Calculated properties

According to LAK, rhombohedral NaLa2FeO6 [R-3, no. 148] ((11-20) in-plane biaxial strain of -1%) has a computed band gap of 1.46 eV.
According to GGA-PBE, In3GaO6 [R3] (-3% biaxial strain in the (0001) plane) has a mean in-plane stress, positive in tension of -10.34 GPa.
At the EAM (force field) level, rhombohedral AlW3 [R-3m, no. 166] shows a volume of 17.7 Å³/atom.
According to rSCAN, tetragonal Mo3Re [P4/mmm, no. 123] has a volume of 15.4 Å³/atom.
According to MACE-MPA-0 (machine-learned potential), tetragonal ZnAl2GeO6 [I4/m, no. 87] has a formation energy of -1.68 eV/atom.
At the SevenNet-0 (machine-learned potential) level, Sr2HfNbO6 [I4/m] (remark: without LO-TO splitting) shows a highest zone-center phonon of 700 cm-1.
At the GGA-PBEsol level, Sr2TiMnO6 [P4/mmm] (at 12 GPa) (remark: not the ground state; doubtful) shows a density of states within about 0.2 eV of the Fermi level of 0.070 states/eV per atom and a spin polarisation near the Fermi level of 96.88 %.
According to MACE-MPA-0 (machine-learned potential), CuAu-ordered GaAs0.5Sb0.5 ((001) in-plane biaxial strain of +2.4%) has a lowest optical phonon at the zone centre (negative if imaginary) of 65.97 cm⁻¹.
According to GGA-PBE, WMoTe4 [P-6m2] (remark: doubtful: it includes the strain energy of another functional's geometry) has a formation energy of -0.15 eV/atom.
At the PET-OMat-S (machine-learned potential) level, MgCdZn2Te4 [Cm] shows a volume of 32.4 Å³/atom.
At the GGA-PBE level, Li2ClI [R-3m] shows a density of 3.295 g/cm³, a mean distance to the nearest neighbour of 2.759 Å, a lattice constant a of 3.987 Å, a lattice constant c of 19.35 Å and a mean distance from the Li site to its 6 nearest neighbours of 2.815 Å.
At the r²SCAN level, tetragonal Ti2MnCo [P4/mmm, no. 123] (remark: doubtful: it includes the strain energy of another functional's geometry) shows a formation energy of -0.31 eV/atom.
According to MACE-MPA-0 (machine-learned potential), rhombohedral ordered Al0.5In1.5O3 [R3, no. 146] has a shear modulus (Hill average) of 75.54 GPa, a Young's modulus (Hill average) of 196.6 GPa, an elastic constant C11 of 295.7 GPa, an elastic constant C12 of 138.8 GPa, an elastic constant C13 of 100.5 GPa and an elastic constant C33 of 234.3 GPa.
At the GGA-PBE level, tetragonal Cd3SSe2 [I-4m2, no. 119] shows a shear modulus (Hill average) of 15.54 GPa, a Young's modulus (Hill average) of 42.07 GPa, an elastic constant C11 of 74.07 GPa, an elastic constant C12 of 28.04 GPa and an elastic constant C13 of 41.80 GPa.
According to GGA-PBEsol, Sc3GaC [Pm-3m] has a longitudinal speed of sound in a polycrystal of 7.464 km/s, a transverse speed of sound in a polycrystal of 4.700 km/s and an elastic Debye temperature of 594.0 K.
At the GGA-PBEsol level, Ga3PAsSb [Imm2] (+0.5% biaxial strain in the (001) plane) shows a longest distance from Ga to its first shell of neighbours of 2.594 Å and a strain normal to the (001) plane of -0.452 %.
According to GGA-PBE, Cs2SnPbCl3Br3 [Pm] (at 4.5 GPa) has an electron effective mass of 0.22 m_e.
According to GFN1-xTB (tight binding), monoclinic NbW3S8 [Cm, no. 8] (under uniaxial strain of -3% in the [010] direction, other dimensions fixed) has a density of states within about 0.4 eV of the Fermi level of 0.524 states/eV per atom, an energy relative to the unstrained cell of 8.810 meV/atom and a uniaxial stress, positive in tension of -6.021 GPa.
According to rev-vdW-DF2, hexagonal TaMoTe4 [P-6m2, no. 187] has a formation energy of -0.27 eV/atom.
According to GGA-PBEsol, LiVF4 [I41md] (remark: doubtful) has a density of states within about 0.4 eV of the Fermi level of 0.508 states/eV per atom and a spin polarisation near the Fermi level of 100 %.
According to GFN1-xTB (tight binding), zinc-blende AlP [F-43m] has a shear modulus (Hill average) of 37.84 GPa, a Young's modulus (Hill average) of 96.33 GPa, an elastic constant C11 of 103.8 GPa, an elastic constant C12 of 54.11 GPa, an elastic constant C44 of 50.16 GPa and a Poisson's ratio (Hill average) of 0.273.
At the PBE+U level, tetragonal InVNbO6 [P4_2nm, no. 102] shows a largest spin moment on one atom of 1.030 μB.
According to GGA-PBEsol, monoclinic VNbO4 [Pc, no. 7] ((001) in-plane biaxial strain of +1.6%) has a longest distance from Nb to its first shell of neighbours of 2.100 Å and a strain normal to the (001) plane of -1.341 %.
At the GGA-PBE level, trigonal CaCd2Sb2 [P-3m1, no. 164] shows a shear modulus (Hill average) of 19.17 GPa, a Young's modulus (Hill average) of 49.47 GPa, an elastic constant C11 of 72.81 GPa, an elastic constant C12 of 28.51 GPa, an elastic constant C13 of 22.64 GPa and an elastic constant C33 of 62.71 GPa.
According to r²SCAN, cubic CdCr2Se4 (cadmium chromium selenide) [Fd-3m, no. 227] (in the unit cell of CdCr2S4) has a magnetic moment of 0.86 μB/atom. In experiments on unstrained CdCr2Se4 (spinel, Fd-3m), the saturation moment per atom is 0.771 μB (4 K).
According to GGA-PBE, a sheet of MoSTe (+1% uniaxial strain along a shortest lattice vector) (remark: doubtful) has a hole mass (harmonic mean over directions) of 3.990 m_e.
At the PET-OMAD-S+D3(BJ) (machine-learned potential) level, trigonal ordered In0.5Ga0.5Sb [P3m1, no. 156] (remark: without LO-TO splitting) shows a highest zone-center phonon of 212 cm-1.
According to vdW-DF-C09, rhombohedral Ru5Ir [R32, no. 155] (under uniaxial strain of -1% in the [11-20] direction) has a density of states within about 0.2 eV of the Fermi level of 0.829 states/eV per atom, an energy relative to the unstrained cell of 2.158 meV/atom and a uniaxial stress, positive in tension of -5.402 GPa.
At the GGA-PBE level, rhombohedral Ti3WCo8 [R3m, no. 160] shows a computed band gap of 0.00 eV.
At the r²SCAN level, L12 HfIr3 (remark: doubtful) shows a mean distance to the nearest neighbour of 2.788 Å.
At the PET-OMat-S (machine-learned potential) level, orthorhombic TaRuO4 [Cmmm, no. 65] shows a shear modulus (Hill average) of 74.32 GPa, a Young's modulus (Hill average) of 199.9 GPa, a Poisson's ratio (Hill average) of 0.345, a longitudinal speed of sound in a polycrystal of 6.138 km/s, a transverse speed of sound in a polycrystal of 2.987 km/s and an elastic Debye temperature of 442.7 K.
According to r²SCAN, tetragonal Rb4KNaAu2O2 [P4/mmm, no. 123] ((001) in-plane biaxial strain of -4.5%) has a computed band gap of 0.28 eV.